Computed values

* the reaction Ru(C2H5)Cl(CO)3* + H* → RuCl(CO)3* + C2H6* on Al/Ru-terminated RuAl(110): harmonic transition-state theory on r²SCAN+rVV10//rev-vdW-DF2 (remark: the same calculation in rev-vdW-DF2 missed its lab check on barriers; the energy of spin polarization is rev-vdW-DF2's; may be too high, as its change with spin is borrowed; the slab's lower magnetic state isn't used) log10 of the site-normalized backward rate constant in s⁻¹ at unit coverages, 300 °C -5.1
* reaction SiHCl3* → SiHCl2* + Cl* on Ru/Si-terminated CsCl-type RuSi(110) with 3.1 PF3 per nm² preadsorbed, 0.97 nm² cell: harmonic transition-state theory on RPBE//rev-vdW-DF2 (remark: the path may rise further; only an estimate, as no saddle converged) log10 of the site-normalized backward rate constant in s⁻¹ at unit coverages, 300 °C 4.5, log10(reaction probability per collision from the gas) at 300 °C, site blocking by the layer ignored -18.2
* Cl loss from SiH3Cl* to give SiH3* and Cl* on the Si-terminated (10-12) facet of NbSi2 already carrying 13.7 Si adatoms per nm², 1.53 nm² cell: harmonic transition-state theory on optB88-vdW//rev-vdW-DF2 (remark: the same calculation in rev-vdW-DF2 missed its lab check on clean surfaces' barriers; the surface itself rearranges; the layer has a lower arrangement that the search missed) log10 of the site-normalized backward rate constant in s⁻¹ at unit coverages, 300 °C -1.9
* SiClF3(a) → SiF3(a) + Cl(a) on Si-terminated t-WSi2(112) predosed to a coverage of 9.6 F atoms/nm², 1.24 nm² cell: harmonic transition-state theory on optB88-vdW//rev-vdW-DF2 (remark: the same calculation in rev-vdW-DF2 missed its lab check on clean surfaces' barriers; the surface itself rearranges; the layer rearranges into a higher form than its reference, and a lower one may exist; an adsorbed state may be short-lived; the barrier may be too high, as the path starts above the reactants' lowest state; may include a further rebuilding of the surface) log10 of the site-normalized backward rate constant in s⁻¹ at unit coverages, 300 °C -4.0
* decomposition of chemisorbed or physisorbed Si2Cl6 to surface-bound SiCl2SiCl3 and Cl on Co/Si-terminated CoSi2(110): harmonic transition-state theory on RPBE//rev-vdW-DF2 (remark: DFT didn't follow the whole path) log10 of the site-normalized backward rate constant in s⁻¹ at unit coverages, 300 °C -0.7, log10 of the probability of reaction per surface impingement from the gas at 300 °C -16.4
* reaction Ir(EtCp)(cod)* + O* → Ir(cyclo[CCH2CH2CHCHCH2CH2CH])(EtCp)* + OH* on Ir(111), cod: 1,5-cyclooctadiene: harmonic transition-state theory on rev-vdW-DF2 (remark: this method missed its lab check on barriers; an adsorbate's ring lies on the surface, and has nearly left its metal; a lower path, on which other bonds change too, may exist) log10 of the site-normalized backward rate constant in s⁻¹ at unit coverages, 300 °C -13.9
* reaction NiCl2* + H* → NiCl* + HCl* on Ni-terminated δ-Ni2Si(100) (axes b < a < c) precovered with 11.5 H per nm², 1.05 nm² cell: harmonic transition-state theory on RPBE//rev-vdW-DF2 (remark: an adsorbed state may be short-lived; the layer rearranges into a higher form than its reference, and a lower one may exist; the path's real top is probably higher; only an estimate, as no saddle converged) log10 of the site-normalized backward rate constant in s⁻¹ at unit coverages, 300 °C 5.1
* the reaction N2O* → NO* + N* on Mo(110) precovered with 1.1 PhMe per nm², 1.75 nm² cell: harmonic transition-state theory on optB88-vdW//rev-vdW-DF2 (remark: the same calculation in rev-vdW-DF2 missed its lab check on clean surfaces' barriers) log10 of the site-normalized backward rate constant in s⁻¹ at unit coverages, 300 °C -10.4, log10(reaction probability per collision from the gas) at 300 °C, site blocking by the layer ignored 0.0
* SiH3Br_ad → SiH2Br_ad + H_ad on the (010) facet of ScSi terminated by both Sc and Si (axis lengths c < a < b): harmonic transition-state theory on rev-vdW-DF2 (remark: this method missed its lab check on barriers; a bond is so stretched that an adsorbate may be little more than its pieces; it probably has a faster way to split; no saddle was found on the path) log10 of the site-normalized backward rate constant in s⁻¹ at unit coverages, 300 °C 6.9
* the reaction HCOOH* → HCOO* + H* on Ru(0001) precovered with 4.9 C2H5 per nm², 1.02 nm² cell: harmonic transition-state theory on RPBE//rev-vdW-DF2 (remark: the layer has a lower arrangement that the search missed; the search may have missed a lower arrangement of the layer) log10 of the site-normalized backward rate constant in s⁻¹ at unit coverages, 300 °C 0.3
* SiH2I2* → SiHI2* + H* on Cl-precovered Ni/Si-terminated NiSi(111) (6.9 Cl/nm²), 1.16 nm² cell: harmonic transition-state theory on rev-vdW-DF2 (remark: this method missed its lab check on clean surfaces' barriers; the layer rearranges into a higher form than its reference, and a lower one may exist) log10 of the site-normalized backward rate constant in s⁻¹ at unit coverages, 300 °C 9.0
* fragmentation of surface-bound SiI3OH into surface-bound SiI3 and OH on the silicon-terminated (10-11) face of MoSi2 in its hexagonal form: harmonic transition-state theory on r²SCAN+rVV10//rev-vdW-DF2 (remark: the same calculation in rev-vdW-DF2 missed its lab check on barriers; the surface itself rearranges; an adsorbate has partly split) log10 of the site-normalized backward rate constant in s⁻¹ at unit coverages, 300 °C -5.3
* Al(C2H5)2* + ZrBr4* → Al(C2H5)2Br* + ZrBr3* over Al-terminated ZrAl3(110) in the D0_23 structure: harmonic transition-state theory on r²SCAN+rVV10//rev-vdW-DF2 (remark: the same calculation in rev-vdW-DF2 missed its lab check on barriers; a reactant or product has no intact minimum) log10 of the site-normalized backward rate constant in s⁻¹ at unit coverages, 300 °C 11.0
* the reaction HfCp2(NH)Cl* → HfCp2(NH)* + Cl* on Hf/N-terminated HfN(100): harmonic transition-state theory on RPBE//rev-vdW-DF2 (remark: an adsorbate's ring lies on the surface, and has nearly left its metal) log10 of the site-normalized backward rate constant in s⁻¹ at unit coverages, 300 °C 6.5
* elementary step CH* → C* + H* on Ti5Si3(0001) (Si/Ti-terminated): harmonic transition-state theory on rev-vdW-DF2 (remark: this method missed its lab check on barriers; the program warned about an electronic state; an adsorbed atom has sunk below the surface) log10 of the site-normalized backward rate constant in s⁻¹ at unit coverages, 300 °C -20.8
* reaction Rh(MeCp)(chd)* → Rh(MeCp)* + chd* on Rh(100), chd: 1,3-cyclohexadiene: harmonic transition-state theory on RPBE//rev-vdW-DF2 (remark: a ligand is bound by another atom than usual; an adsorbate's ring lies on the surface, and has nearly left its metal; the path may rise further; only an estimate, as no saddle converged) log10 of the site-normalized backward rate constant in s⁻¹ at unit coverages, 300 °C -9.7
* reaction Si2H6* + F* → SiH3SiH2* + HF* on Si-terminated PtSi(011) (axes b < a < c) precovered with 5.1 F per nm², 1.58 nm² cell: harmonic transition-state theory on RPBE//rev-vdW-DF2 (remark: the surface itself rearranges; only an estimate, as no saddle converged) log10 of the site-normalized backward rate constant in s⁻¹ at unit coverages, 300 °C -3.0
* NH3* + F* → NH2* + HF* over the Al/Cu-terminated (101) face of theta-CuAl2: harmonic transition-state theory on r²SCAN+rVV10//rev-vdW-DF2 (remark: the same calculation in rev-vdW-DF2 missed its lab check on barriers) log10 of the site-normalized backward rate constant in s⁻¹ at unit coverages, 300 °C 10.9
* the reaction CH3C(O)CHC(CH2)O* → CH3C(O)CHCCH2* + O* on Si-terminated IrSi(011) (axes b < a < c) precovered with 15.3 Si per nm², 1.57 nm² cell: harmonic transition-state theory on rev-vdW-DF2 (remark: this method missed its lab check on clean surfaces' barriers; the surface itself rearranges; the barrier may be too high, as the path starts above the reactants' lowest state; the layer is metastable) log10 of the site-normalized backward rate constant in s⁻¹ at unit coverages, 300 °C -4.6
* reaction H2O* + O* → 2 OH* on Si-terminated Mo3Si(110) precovered with 11.8 O per nm², 1.35 nm² cell: harmonic transition-state theory on r²SCAN+rVV10//rev-vdW-DF2 (remark: the same calculation in rev-vdW-DF2 missed its lab check on clean surfaces' barriers; the surface itself rearranges; the layer has a lower arrangement that the search missed; the layer rearranges into a higher form than its reference, and a lower one may exist) log10 of the site-normalized backward rate constant in s⁻¹ at unit coverages, 300 °C 3.9
* reaction Pt(CH3)3(Cp)* + H* → Pt(CH3)2(Cp)* + CH4* on Pt(111): harmonic transition-state theory on rev-vdW-DF2 (remark: this method missed its lab check on barriers; an adsorbate's ring lies on the surface, and has nearly left its metal) log10 of the site-normalized backward rate constant in s⁻¹ at unit coverages, 300 °C -17.6
* Al(CH3)3* + WO2Cl2* → Al(CH3)3Cl* + WO2Cl* on W(110): harmonic transition-state theory on optB88-vdW//rev-vdW-DF2 (remark: the same calculation in rev-vdW-DF2 missed its lab check on barriers; a bond is so stretched that an adsorbate may be little more than its pieces; close to its periodic image, so may depend on the cell's size; only an estimate, as no saddle converged; further bonds break past the saddle) log10 of the site-normalized backward rate constant in s⁻¹ at unit coverages, 300 °C -8.6
* the reaction Al(CH3CH(CH2)CH3)2(EtCp)* → Al(CH3CH(CH2)CH3)(EtCp)* + CH3CH(CH2)CH3* on Al-terminated NiAl(100): harmonic transition-state theory on optB88-vdW//rev-vdW-DF2 (remark: the same calculation in rev-vdW-DF2 missed its lab check on barriers; an adsorbate's ring lies on the surface, and has nearly left its metal; no saddle was found on the path) log10 of the site-normalized backward rate constant in s⁻¹ at unit coverages, 300 °C 6.9
* reaction Co(acac)3* + H* → Co(acac)2* + Hacac* on Al/Co-terminated CoAl(110), Hacac: acetylacetone (enol), acac: acetylacetonate: harmonic transition-state theory on r²SCAN+rVV10//rev-vdW-DF2 (remark: the same calculation in rev-vdW-DF2 missed its lab check on barriers; the energy of spin polarization is rev-vdW-DF2's; the program warned about an electronic state; may be too high, as its change with spin is borrowed; DFT didn't follow the whole path; the slab's lower magnetic state isn't used) log10 of the site-normalized backward rate constant in s⁻¹ at unit coverages, 300 °C -8.4